Computed values

Formula; Symmetry; System; Method; Result; experimental value
B6P; R-3m; at 1.5 GPa; DFT-PBE; "lowest optical phonon at the zone centre (negative if imaginary) 328.9 cm⁻¹; mean electronic relative permittivity 7.535; long-wavelength refractive index (mean over directions) 2.745; birefringence (extraordinary less ordinary index) -0.002"; B6P (R-3m) at ambient pressure: refractive index 2.8 (at 589 nm, in the basal plane, 300 K)
InAlN2; P3m1; -; PET-OMat-S (machine-learned potential); lowest optical phonon at the zone centre (negative if imaginary) 148.6 cm⁻¹; -
tin nitride (Sn₃N₄); I4̄3d, #220; -; SevenNet-l3i5 (machine-learned potential); lowest optical phonon at the zone centre (negative if imaginary) 79.01 cm⁻¹; -
PbHgSTe; R3m, #160; -; DFT (LDA); lowest optical phonon at the zone centre (negative if imaginary) 64.69 cm⁻¹; -
calcium hydride (CaH₂); P4₂/mnm, #136; at p = 16 GPa; DFT-PBE; lowest optical phonon at the zone centre (negative if imaginary) -563.4 cm⁻¹; -
AlNbO4; P-4m2; -; DFT-PBE; lowest optical phonon at the zone centre (negative if imaginary) 24.81 cm⁻¹; -
In₂HgAs₂Br₂; C2, #5; -; DFT-PBE; lowest optical phonon at the zone centre (negative if imaginary) 33.49 cm⁻¹; -
SnBaPCl; R3m, #160; -; DFT-PBEsol; lowest optical phonon at the zone centre (negative if imaginary) 70.97 cm⁻¹; -
PtHfS₂Se₂; Pm, #6; -; r2SCAN+rVV10; lowest optical phonon at the zone centre (negative if imaginary) 68.55 cm⁻¹; -
WMoInCsO₈; P3m1, #156; -; CHGNet 0.3.0 (machine-learned potential); lowest optical phonon at the zone centre (negative if imaginary) -42.77 cm⁻¹; -
InBiBr₆; -; sheet, biaxially strained in plane by +2.4%; DFT-PBEsol; lowest optical phonon at the zone centre (negative if imaginary) 27.76 cm⁻¹; -
indium nitride (InN); -; -; DFT-PBEsol; lowest optical phonon at the zone centre (negative if imaginary) 83.89 cm⁻¹; -